Calculated properties

Na2Zn(PO4)(OH) (space group P21/c) by DFT-r2SCAN -> O rms displacement from equilibrium along a, ⟨u_a²⟩^(1/2), at 298 K 0.120 Å, rms vibrational amplitude of O in the b direction at 298 K 0.119 Å, r.m.s. amplitude of thermal vibration of O along the c-axis at T = 298 K 0.119 Å
F₆LiNaSi (space group P312, no. 149) by DFT-r2SCAN -> r.m.s. amplitude of thermal vibration of F along the c-axis at T = 298 K 0.124 Å, u_rms,⊥c(F, 298 K) 0.116 Å
AlLaO₄Sr (space group I4mm, no. 107) by DFT-r2SCAN -> r.m.s. amplitude of thermal vibration of Sr along the c-axis at T = 298 K 0.061 Å, u_rms,⊥c(Sr, 298 K) 0.070 Å, r.m.s. amplitude of thermal vibration of La along the c-axis at T = 298 K 0.058 Å, u_rms,⊥c(La, 298 K) 0.066 Å, r.m.s. amplitude of thermal vibration of Al along the c-axis at T = 298 K 0.073 Å, u_rms,⊥c(Al, 298 K) 0.056 Å
Bi2Ge2Te5 (space group R3m) by r²SCAN+rVV10 -> r.m.s. amplitude of thermal vibration of Bi along the c-axis at T = 298 K 0.135 Å, u_rms,⊥c(Bi, 298 K) 0.106 Å, r.m.s. amplitude of thermal vibration of Ge along the c-axis at T = 298 K 0.125 Å, u_rms,⊥c(Ge, 298 K) 0.122 Å, r.m.s. amplitude of thermal vibration of Te along the c-axis at T = 298 K 0.122 Å, u_rms,⊥c(Te, 298 K) 0.105 Å
SrCeO3 (space group Pnma) by DFT-r2SCAN -> Sr rms displacement from equilibrium along a, ⟨u_a²⟩^(1/2), at 298 K 0.087 Å, rms vibrational amplitude of Sr in the b direction at 298 K 0.102 Å, r.m.s. amplitude of thermal vibration of Sr along the c-axis at T = 298 K 0.091 Å, Ce rms displacement from equilibrium along a, ⟨u_a²⟩^(1/2), at 298 K 0.064 Å, rms vibrational amplitude of Ce in the b direction at 298 K 0.066 Å, r.m.s. amplitude of thermal vibration of Ce along the c-axis at T = 298 K 0.066 Å
BrOV (space group Pmmn, no. 59) by r²SCAN+U+rVV10 -> Br rms displacement from equilibrium along a, ⟨u_a²⟩^(1/2), at 298 K 0.084 Å, rms vibrational amplitude of Br in the b direction at 298 K 0.162 Å, r.m.s. amplitude of thermal vibration of Br along the c-axis at T = 298 K 0.101 Å
BaO₈P₂Th (space group C2/c, no. 15) by DFT-r2SCAN -> Ba rms displacement from equilibrium along a, ⟨u_a²⟩^(1/2), at 298 K 0.093 Å, rms vibrational amplitude of Ba in the b direction at 298 K 0.127 Å, r.m.s. amplitude of thermal vibration of Ba along the c-axis at T = 298 K 0.131 Å, Th rms displacement from equilibrium along a, ⟨u_a²⟩^(1/2), at 298 K 0.080 Å, rms vibrational amplitude of Th in the b direction at 298 K 0.078 Å, r.m.s. amplitude of thermal vibration of Th along the c-axis at T = 298 K 0.091 Å
NbOI2 (space group C2) by r²SCAN+rVV10 -> Nb rms displacement from equilibrium along a, ⟨u_a²⟩^(1/2), at 298 K 0.100 Å, rms vibrational amplitude of Nb in the b direction at 298 K 0.067 Å, r.m.s. amplitude of thermal vibration of Nb along the c-axis at T = 298 K 0.088 Å, O rms displacement from equilibrium along a, ⟨u_a²⟩^(1/2), at 298 K 0.124 Å, rms vibrational amplitude of O in the b direction at 298 K 0.069 Å, r.m.s. amplitude of thermal vibration of O along the c-axis at T = 298 K 0.112 Å